DFT results

r²SCAN+rVV10 predicts that a Si dangling bond (backed by three Si, a centre of the Pb family) near the interface of SiO2 on Si0.75Ge0.25(110) strained to Si (0.9 Å into the Si0.75Ge0.25 from interface 1, total charge 0, reaction: Si-H + H2O → Si-OH + H2) (remark: one path at one site in one model; not checked against measurements) has an E_a (forward) of 1.52 eV, an energy of the transition state relative to the final state of 1.88 eV and a ΔE = E_final − E_initial of -0.36 eV.
r²SCAN gives the Al_Si–O_N complex in beta-Si3N4 (on the N site with 3 Si neighbours at a mean 1.73 Å, net spin 0 μB at charge 0 and 1 μB at charge -1) (remark: one charge is never the lowest (negative U); this method missed its lab check) a charge-state transition level (0/-) referenced to the VBM of 4.57 eV and a charge-state transition level (0/-) under the CBM of 0.42 eV.
HSE predicts that Ag_Si in zinc-blende Si0.5Ge0.5 (space group F-43m) (an ordered alloy, charge -2, spin 1/2, about C1 symmetry, nucleus: Si with 4 Ge at 2.39 to 2.41 Å, 2.39 Å from the atom with the most spin) (remark: the isotropic part lacks core polarization) has a ²⁹Si A-tensor principal component of least magnitude of -7.49 MHz, an intermediate-magnitude principal value of the ²⁹Si hyperfine tensor of -9.07 MHz and a largest-magnitude principal component of A(²⁹Si) of -17.7 MHz.
DD-PBE0 on HSE06 geometries predicts that Au_Hf in ordered Hf0.5Zr0.5O2 (space group Pc) (polar orthorhombic phase, Hf and Zr in alternate (001) planes, charge 0, spin 1/2, about C1 symmetry, nucleus: O with 2 Zr at 2.06 to 2.13 Å and 1 Au at 2.20 Å, with the most spin) has a Fermi contact hyperfine coupling a_iso of ¹⁷O of -65.3 MHz, a uniaxial hyperfine constant b of the oxygen-17 nucleus (A∥ = a + 2b) of -71.5 MHz, a ¹⁷O NQCC of -9.02 MHz and a spin-up minus spin-down electron count in the atom's Voronoi cell of 0.434 electrons.
r²SCAN+rVV10 gives Fe-for-Zn substitution at the (21-30) 180° domain wall of wurtzite-structure ZnO (an IDB* with a kink every 2½ cells, whose step moves those kinks, charge +1, one defect per 89 Å² of wall) a minimum bond length at Fe in the minimum-energy configuration at the domain wall of 1.88 Å, an AIM charge of Fe (Bader partitioning) at its optimal site at the domain wall of 1.74 e, a magnetic moment of Fe (at its best place at the wall) of 4.02 μB, a distance from Fe to its nearest bonded neighbour in the preferred domain of 1.89 Å, a net Bader charge of Fe in the lower-energy domain of 1.74 e and a magnetic moment of Fe (in its preferred domain) of 4.02 μB.
r²SCAN+rVV10 gives perovskite BaTiO3 with 2 Nd for Ba and 2 Al for Ti in 8 formula units (one quasi-random cell, stress-free, space group Cm) (remark: not checked against measurements) an avg. bond distance for Al of 1.965 Å, a shortest bond distance involving aluminum of 1.949 Å, an effective CN of Al atoms of 6, a maximum deviation of aluminum from its ideal crystallographic position of 0.01 Å and a maximum deviation of oxygen from its ideal crystallographic position of 0.15 Å.
HISS gives a non-defective Si-O bond near the SiO2-on-Al0.25Ga0.75N interface (polar faces) (1.4 Å into the amorphous SiO2 from interface 2, the N face, (000-1), of Al0.25Ga0.75N against SiO2, total charge 0, reaction: Si-O + H2 → Si-H + H-O) (remark: one path at one site in one model; the bonds that change differ from those named; the products have a lower arrangement; not checked against measurements) an energy of the transition state relative to the final state of 1.31 eV.
HISS predicts that a Si vacancy with added 2 H near the interface of nitrided SiO2 on 4H-SiC(11-20) (2.2 Å into the 4H-SiC from interface 1) (remark: one site in one model; the same calculation in HSE06 missed its lab check) has a thermodynamic transition level ε(-1/-2) relative to the 4H-SiC valence band maximum of 2.71 eV.
HSE predicts that the Si_Hf–O_i complex in polar orthorhombic HfO2 (space group Pca21) (charge -1, spin 1/2, about C1 symmetry, nucleus: Hf with 8 O at 2.12 to 2.44 Å, 2.26 Å from the atom with the most spin) (remark: this charge is never the stable one; the electron may be partly the host's own) has a spin-up minus spin-down electron count in the atom's Voronoi cell of -0.011 electrons, a spin-up minus spin-down p occupation in the atom's PAW sphere of -0.001 electrons and an atomic d spin population ρ_d (PAW sphere) of -0.010 electrons.
r²SCAN molecular dynamics gives one impact of a neutral 25 eV Ar atom on OH-terminated α-Al2O3(0001) with 15.3 bridging OH per nm² (incident along the normal, on a line that passes 1.44 Å from H 0.8 Å above the top and 0.95 Å from O at the top, slab at 0 K, depths below the host's highest atom, negative above it) (remark: one trajectory, not a mean) a projectile depth at 1.2 fs of -3.42 Å, a projectile depth at 7.1 fs of -2.77 Å, a projectile depth at 13 fs of -2.13 Å, a projectile depth at 19 fs of -1.50 Å, a projectile depth at 22.8 fs of -1.16 Å and a projectile depth at 26.9 fs of -0.84 Å.
r²SCAN+rVV10 predicts that an I atom (bonded to In; accepting an H bond from O; one of 3 alike) of intact adsorbed InI3 on OH-terminated α-cristobalite SiO2(101) bearing 4.9 single Si–OH groups per square nanometer (coverage 0.61 per nm²) has an internuclear distance of the iodine-indium bond of 2.69 Å, a d(H···A) of the H-bond accepted from O of 2.70 Å and a vertical position with respect to the top non-H surface atom prior to adsorption of 2.8 Å.
HSE06 ΔSCF gives an N atom (bonded to 2 Al at 1.88 to 1.97 Å, 1 Si at 1.93 Å and 1 Ga at 2.12 Å; 3.3 Å from the defect's centre; 0.4 Å into the Al0.25Ga0.75N from the interface at the N face (000-1) of Al0.25Ga0.75N) at an N vacancy (charge +1; 3.3 Å into the Al0.25Ga0.75N from the interface at the N face (000-1) of Al0.25Ga0.75N) in a stack of Al0.25Ga0.75N with Si3N4 films on its polar faces (remark: atoms' shifts narrowly missed their lab check; one small model of the interface) a N 1s CLS vs. the mean BE in the defect-free Al0.25Ga0.75N interior of 1.04 eV.
r²SCAN predicts that a Zn atom (bonded to 4 O at 1.97 to 2.04 Å) in amorphous oxide of In and Zn in the atomic ratio 1:2 (defect-free, quenched sample 5) (remark: such values missed their lab check; a learned potential made the glass) has a ⁶⁷Zn quadrupolar coupling constant C_Q of 21.1 MHz and a quadrupole asymmetry parameter η of 0.79.
r²SCAN+rVV10 gives one Br atom on free-standing pristine monolayer 1H-MoS2 (remark: bonds of the sheet break open; new bonds form within the sheet; the top may be in a higher spin state; the atom probably desorbs more easily than it passes) a ΔZPE of the barrier for passing through the sheet, from the landing site of 0.02 eV.
RPBE-D3//r²SCAN+rVV10 predicts that GaMe3 adsorbed on GaN(0001), with H on three in four of the top Ga atoms (coverage 0.95 per nm², intact) (remark: not checked against measurements; the slab has an unscreened polarization field; at best metastable, as a reacted form is lower in r2SCAN+rVV10; a bond of the surface opens) has an adsorption energy (negative if bound) of -0.74 eV.
LAK ΔSCF on r²SCAN geometries predicts that a metal with a share of the trapped electrons at an O vacancy (charge 0) in amorphous InGaZnO4 of low density (4.75 g/cm³) (remark: not checked against measurements; a learned potential made the glass; some sites aren't minima in HSE06; some sites include a lasting rearrangement of the glass) has a Ga 2p BE shift vs. the defect-free film's Ga mean (average of 18 Ga sites) of -0.45 eV, a lowest Ga 2p chemical shift from the mean gallium binding energy in the defect-free film (18 sites where the atom is gallium) of -0.92 eV, a Ga 2p core-level binding energy shift relative to the Ga average in the defect-free film (maximum over 18 sites where the atom is Ga) of -0.03 eV, a Ga 2p XPS BE shift variability between sites where the probed atom is Ga (1 SD, n = 18) of 0.30 eV, an In 3d BE shift vs. the defect-free film's In mean (average of 34 In sites) of -0.24 eV and a lowest In 3d chemical shift from the mean indium binding energy in the defect-free film (34 sites where the atom is indium) of -1.03 eV.
r²SCAN+rVV10 gives a free-standing (001) slab of monoclinic (P21/c) HfO2 with 6 cation layers (2×1 cell, bare, doped with 2 Nd for Hf and 1 O vacancy per 53 Å² cell, dopants in the outermost cation layer) (remark: not checked against measurements; includes a lasting rearrangement of the host) a solution energy of neodymium for host + hexagonal Nd2O3 → Nd-doped host + monoclinic HfO2 of -0.664 eV per Nd and a change in vacuum-level discontinuity on dopant incorporation (surface near the dopants minus remote surface) of -1.56 eV.
r²SCAN gives PtAl2 (space group Fm-3m) (fluorite-type structure, in compression along [111], other stresses relaxed) (remark: not checked against measurements; approximate; only a few wavevectors were tested) a Cauchy stress at the first lattice instability (soft-phonon type) of 10.3 GPa and a critical engineering compressive strain ε_c for the first lattice instability of 7.0 %.
r²SCAN on HSE06 geometries gives Ga on Ge's site in rutile GeO2 (space group P42/mnm) (charge 0, spin 1/2, about Cs symmetry, nucleus: Ge with 6 O at 1.83 to 1.97 Å, 1.97 Å from the atom with the most spin) (remark: the isotropic part lacks core polarization) a ⁷³Ge isotropic HF parameter a of 7.16 MHz and a ⁷³Ge axial hyperfine parameter b (defined by A∥ = a + 2b) of 0.21 MHz.
rev-vdW-DF2 gives Rh(CO)2* dissociation into Rh(CO)* and CO* on Rh(100) (remark: this method puts whole depositions too far uphill) a Δ_rE for separately adsorbed species of 0.14 eV.
HSE predicts that an Se atom substituting the N of an N dangling bond with two Si back-bonds near the interface of Si2N2O with Si(001) (0.4 Å into the amorphous Si2N2O from interface 1) (remark: one site in one model; this method missed its lab check) has a Fermi-contact term A_iso for Se-77, atom of highest spin density, q = +1 of -12.6 MHz.
LAK on r²SCAN geometries predicts that an O atom (bonded to 2 Ga and 1 Zn; 2.89 Å from the defect) at interstitial H (charge -1; as a hydroxyl; nearest metals Zn at 2.5 Å, Zn at 2.6 Å, Zn at 3.0 Å, Ga at 3.0 Å and Zn at 3.2 Å) in amorphous oxide of Ga and Zn in the atomic ratio 1:1 (remark: such values missed their lab check; a learned potential made the glass; metals trap two of the electrons) has a ¹⁷O QCC (C_Q) of 4.20 MHz.
transition-state theory on PBEsol with r²SCAN+rVV10's prefactor gives a single Al adatom at a close-packed step on vicinal Ag(100) (remark: the same calculation in r2SCAN+rVV10 missed its lab check on barriers; the prefactor is assumed, and may be tenfold off) a per-path rate constant for interlayer exchange down the step at 25 °C of 1.6e+08 s⁻¹, a per-path rate constant for interlayer exchange down the step at 100 °C of 1.3e+09 s⁻¹, a per-path rate constant for interlayer exchange down the step at 250 °C of 1.5e+10 s⁻¹ and a per-path rate constant for interlayer exchange down the step at 400 °C of 5.9e+10 s⁻¹.
optB86b-vdW on r²SCAN geometries gives Pt migration by the vacancy mechanism in Ti2CN (space group I41/amd) (an ordered alloy, on Ti's site, paired with a vacancy of Ti) (remark: not checked against measurements) a vacancy–solute binding energy, positive for attraction of 0.49 eV.